Computed values

ordered ReS1.5Se0.5 (P3m1) was studied in optB86b-vdW, where its D(E) averaged from about 0.2 eV below to about 0.2 eV above E$_F$ equals 0.775 states/eV per atom.
Within DFT-PBEsol, HfNb3 (P-6m2) is found to have a D(E) averaged from about 0.2 eV below to about 0.2 eV above E$_F$ of 1.347 states/eV per atom and an average band velocity magnitude at E$_F$ of 3.773 10⁵ m/s.
Within DFT (LDA), CrMoCSi (R3m) is found to have a D(E) averaged from about 0.2 eV below to about 0.2 eV above E$_F$ of 0.867 states/eV per atom and an average band velocity magnitude at E$_F$ of 3.008 10⁵ m/s.
Within revTPSS, MnPC (Pmm2) (constrained to the RePC lattice) is found to have a D(E) averaged from about 0.2 eV below to about 0.2 eV above E$_F$ of 0.330 states/eV per atom, a spin polarization ratio near the Fermi energy of -38.63 % and a highest spin moment of any atom of 3.531 Bohr magnetons.
Nb$_3$Mo$_3$CuAl (Pmm2) was studied in vdW-DF-C09, where its D(E) averaged from about 0.2 eV below to about 0.2 eV above E$_F$ equals 1.091 states/eV per atom.
A 2D sheet of V$_2$MoReS$_8$ (+4.5% in-plane uniaxial strain perpendicular to the shortest lattice vector, other dimensions fixed) was studied in DFT-r2SCAN, where its D(E) averaged from about 0.2 eV below to about 0.2 eV above E$_F$ equals 0.299 states/eV per atom.
Within DFT (LDA), Y$_2$Ni$_3$PCl (R3m) (uniaxial strain ε = -1% along [0001]) is found to have a D(E) averaged from about 0.2 eV below to about 0.2 eV above E$_F$ of 0.518 states/eV per atom.
AgGaTe$_2$ (C2/m) was studied in DFT-PBE (remark: doubtful: it relaxed to a cell whose proportions differ from the given one's by over 8%), where its D(E) averaged from about 0.2 eV below to about 0.2 eV above E$_F$ equals 0.554 states/eV per atom and its average band velocity magnitude at E$_F$ equals 6.506 10⁵ m/s.
Mn$_2$Fe$_2$PtNi$_3$ (Amm2) (+1% [100] uniaxial strain, lateral dimensions fixed) was studied in WC, where its D(E) averaged from about 0.2 eV below to about 0.2 eV above E$_F$ equals 0.867 states/eV per atom, its spin polarization ratio near the Fermi energy equals -33.02 % and its highest spin moment of any atom equals 3.136 Bohr magnetons.
Within LDA (VWN), Li$_3$Ag$_3$Sn$_2$ (Pmm2) (+2% (001) biaxial strain) is found to have a D(E) averaged from about 0.2 eV below to about 0.2 eV above E$_F$ of 0.251 states/eV per atom.
Within revPBE, HfSc$_3$N$_4$ (Pm$\bar{3}$m) is found to have a D(E) averaged from about 0.2 eV below to about 0.2 eV above E$_F$ of 0.150 states/eV per atom.
Within PBE+D3, NaPb (P4/mmm) is found to have a D(E) averaged from about 0.2 eV below to about 0.2 eV above E$_F$ of 0.460 states/eV per atom and an average band velocity magnitude at E$_F$ of 10.56 10⁵ m/s.
Within vdW-DF-cx, VMo$_4$ (Fmmm) (uniaxial strain ε = -3% along [100]) is found to have a D(E) averaged from about 0.2 eV below to about 0.2 eV above E$_F$ of 0.581 states/eV per atom.
ordered ZrTa$_{0.5}$Nb$_{0.5}$N$_2$ (P$\bar{6}$m2) (+1.5% (11$\bar{2}$0) biaxial strain) was studied in LDA+SOC, where its D(E) averaged from about 0.2 eV below to about 0.2 eV above E$_F$ equals 0.379 states/eV per atom.
Within PW91, SrSc$_2$PbO$_6$ (P4/mmm) (at 9 GPa) is found to have a D(E) averaged from about 0.2 eV below to about 0.2 eV above E$_F$ of 0.979 states/eV per atom.
Within BLYP, RuCo (Pm$\bar{3}$m) is found to have a D(E) averaged from about 0.2 eV below to about 0.2 eV above E$_F$ of 1.765 states/eV per atom, an average band velocity magnitude at E$_F$ of 3.120 10⁵ m/s, a spin polarization ratio near the Fermi energy of -50.83 % and a highest spin moment of any atom of 1.375 Bohr magnetons.
Within DFT-PBE, In$_2$Ga$_2$N$_3$Sb (Pm) is found to have a D(E) averaged from about 0.2 eV below to about 0.2 eV above E$_F$ of 0.148 states/eV per atom.
Within DFT-PBE, HfTaNb$_2$C$_4$ (C2/m) (-3% (001) biaxial strain) is found to have a D(E) averaged from about 0.2 eV below to about 0.2 eV above E$_F$ of 0.318 states/eV per atom.
Within RPBE, Cs$_2$BaHfS$_4$ (P$\bar{3}$m1) is found to have a D(E) averaged from about 0.2 eV below to about 0.2 eV above E$_F$ of 0.897 states/eV per atom.
Experiment gives unstrained FePd3 (Cu3Au type, Pm-3m) an ordered moment of 2.72 μB (for Fe, ordered state). L12 FePd$_3$ (+1.6% (110) biaxial strain) was studied in DFT-PBE, where its D(E) averaged from about 0.2 eV below to about 0.2 eV above E$_F$ equals 0.848 states/eV per atom, its average band velocity magnitude at E$_F$ equals 3.066 10⁵ m/s, its spin polarization ratio near the Fermi energy equals -46.67 %, its highest spin moment of any atom equals 3.320 Bohr magnetons, its energy relative to the unstrained structure equals 7.227 meV/atom and its average in-plane stress (σ$_{xx}$ + σ$_{yy}$)/2 (tensile > 0) equals 4.481 GPa.
Within DFT-PBE, Au$_7$Zn (P2/m) (uniaxial strain ε = +0.75% along [010]) is found to have a D(E) averaged from about 0.2 eV below to about 0.2 eV above E$_F$ of 0.290 states/eV per atom.
WMoN2 (P63/mmc) (+0.8% biaxial strain in the (0001) plane) was studied in DFT-PBE, where its D(E) averaged from about 0.2 eV below to about 0.2 eV above E$_F$ equals 0.368 states/eV per atom, its energy relative to the unstrained structure equals 2.574 meV/atom and its average in-plane stress (σ$_{xx}$ + σ$_{yy}$)/2 (tensile > 0) equals 5.500 GPa.
Within DFT-PBEsol, Hf$_2$Cd (I4/mmm) is found to have a D(E) averaged from about 0.2 eV below to about 0.2 eV above E$_F$ of 0.695 states/eV per atom and an average band velocity magnitude at E$_F$ of 3.411 10⁵ m/s.
Within DFT-PBEsol, Li$_2$AgNbO$_4$ (P$\bar{6}$m2) (at 4 GPa) is found to have a D(E) averaged from about 0.2 eV below to about 0.2 eV above E$_F$ of 0.183 states/eV per atom.